Calculated properties

formula; space group; system; method; remark; result; experimental value
B-Ta2O5; -; -; LAK; doubtful: it includes the strain energy of another functional's geometry; formation energy -3.2 eV/atom; Ta2O5 (β, orthorhombic): formation enthalpy -3.0283 eV/atom
Ni2GaO4; I41/amd; Fe substituting for Ga, 1 in 4; PBEsol; -; "mean density of states in a window of roughly ±0.4 eV centred on EF 0.596 states/eV per atom; spin polarization around the Fermi energy 53.85 %; total magnetic moment per cell 16.69 μB; largest local spin magnetic moment μ_spin 3.368 μB"; -
AuAg4Al; Cmmm; -; WC; without LO-TO splitting; highest-frequency Γ mode without LO–TO splitting 210 cm-1; -
(110) CuAu-type LiBi surface; -; 16.5 Å slab; PBEsol; -; calculated band gap 0.0 eV; bulk LiBi (α, L1_0, P4/mmm): band gap 0 eV (a metal, no gap)
tetragonal spinel MnV2O4; I41/amd; Pb_V center, site fraction 1/8; r2SCAN+rVV10; "not the ground state; doubtful: the cells may differ in a second way, such as a distortion that only some of them made, so their differences needn't come from the stated change"; mean density of states in a window of roughly ±0.4 eV centred on EF 0.324 states/eV per atom; -
TiTe2; R-3m; free-standing 2D crystal, 4 ML; r²SCAN; -; mean density of states in a window of roughly ±0.2 eV centred on EF 0.406 states/eV per atom; -
(10-10) LaScNi2Sn2 surface; P-3m1; 3.8 Å slab; PBEsol; -; work function φ 4.4 eV; -
YURh4B4C2; Cmmm; -; HSE06; -; calculated band gap 0.0 eV; -
ZnTe; -; Sn_Zn center, site fraction 1/16; LDA; -; "calculated largest Eg near the Fermi energy 0.476 eV; calculated gap between the highest occupied and lowest unoccupied levels 0.476 eV"; undoped ZnTe (F-43m): band gap 2.26 eV (bulk)
anti-B-sesquioxide-type Mg3N2; C2/m; (100) surface, 15.3 Å film; HSE06; doubtful: it includes the strain energy of another functional's geometry; specific surface energy 1.6 J/m²; -
ordered W0.8Mo0.2; I4/m; V_W⁰ center, 25-site supercell, μ_W at the W-rich limit; LDA; doubtful: it includes the strain energy of another functional's geometry; ΔEf 3.8 eV; -
(10-10) SrNiCu2Ga4 surface; R-3m; 5.9 Å slab; BEEF-vdW; -; work function φ 4.1 eV; -
PdAl2; Fm-3m; Mo_Al center, site fraction 1/32; LDA; -; mean density of states in a window of roughly ±0.4 eV centred on EF 0.405 states/eV per atom; -
(110) RhPtPd2Ga2 surface; Pmc21; 10.8 Å slab; HSE06; -; work function φ 4.7 eV; -
Ti2W3C2N3; P3m1; neutral W vacancy (site 2 of 3), 40-atom cell; PBEsol; -; largest local spin magnetic moment μ_spin 0.000 μB; -
CsCNSe; Pnma; -; HSE12; -; calculated Eg (direct) 5.289 eV; -
(100) La5NiTe2 surface; Pbam; 4.0 Å slab; PBEsol; -; specific surface energy 0.8 J/m²; -
(11-20) KInSbH surface; R3m; 9.1 Å slab; PBEsol; -; electron affinity 3.0 eV; -
BSi2P; I-42d; -; SevenNet-l3i5 (machine-learned potential); -; "GH 46.45 GPa; modulus of elasticity (Hill average) 120.4 GPa; elastic stiffness constant C11 146.6 GPa; elastic stiffness constant C12 76.69 GPa; elastic stiffness constant C13 75.26 GPa; elastic stiffness constant C33 138.9 GPa"; -
Ca2Cu4ZnGe3; P-4m2; Ga_Zn center, site fraction 1/4; vdW-DF2; doubtful: it includes the strain energy of another functional's geometry; substitution energy E_sub 0.0 eV; -
Sr3Ca2Sb3; P63/mcm; O_i⁰ center, 32-site supercell, all Δμ = 0 relative to the elemental phases; HSE06; doubtful: it includes the strain energy of another functional's geometry; ΔEf -4.9 eV; -
(110) RuIrCuAl surface; P4mm; 8.1 Å slab; vdW-DF3-opt1; -; work function φ 5.1 eV; -
(11-20) FePd3 surface; R-3m; 8.2 Å slab; r²SCAN; -; "average nearest-neighbor distance 2.563 Å; z_max − z_min of the slab's atomic positions 6.779 Å; smallest interatomic separation 2.465 Å"; -
(100) KAuO2 surface; Cmcm; 8.7 Å slab; PBEsol; -; IP 3.7 eV; -
Sr2TaTiNi2As4; C222; -; PBEsol; -; "mean density of states in a window of roughly ±0.4 eV centred on EF 0.639 states/eV per atom; GH 30.35 GPa; modulus of elasticity (Hill average) 80.33 GPa; highest Γ-point phonon frequency of the simulation cell 312.1 cm-1; mixing energy relative to SrTaNiAs2 and SrTiNiAs2 in the I-4m2 structure -4.403 meV per atom; ν_VRH 0.324"; -
HfSnS3Se; P-1; Cl_S center (site 1 of 3), site fraction 1/12; HSE06+D3(BJ); -; "calculated largest Eg near the Fermi energy 0.921 eV; calculated gap between the highest occupied and lowest unoccupied levels 0.000 eV"; -
TiAlNb2C4; C2/m; (010) surface, 4.6 Å film; r²SCAN; -; work function φ 4.3 eV; -
HfTi2C2N; I4mm; neutral H interstitial, 30-atom cell; PBEsol; -; mean density of states in a window of roughly ±0.4 eV centred on EF 0.269 states/eV per atom; -
MgZrRuRh; F-43m; Fe_Rh center, site fraction 1/8; r²SCAN; -; "mean density of states in a window of roughly ±0.4 eV centred on EF 0.521 states/eV per atom; spin polarization around the Fermi energy -9.73 %; largest local spin magnetic moment μ_spin 3.115 μB"; -
(0001) hexagonal LaH3O3 surface; -; 5.7 Å slab; PBEsol; -; calculated band gap 4.1 eV; -
(001) CaCo4In6 surface; I-42m; 4.8 Å slab; PBEsol+DMFT; -; "max. long-lived d moment (PM state) 0.740 μB; max. d-shell μ_inst 1.548 μB; quasiparticle mass enhancement 1/Z 2.115"; -
TiRuO3; R-3; V_Ti⁰ center, 40-atom host supercell; PBEsol; -; "total magnetic moment per cell 2 μB; largest local spin magnetic moment μ_spin 0.692 μB"; -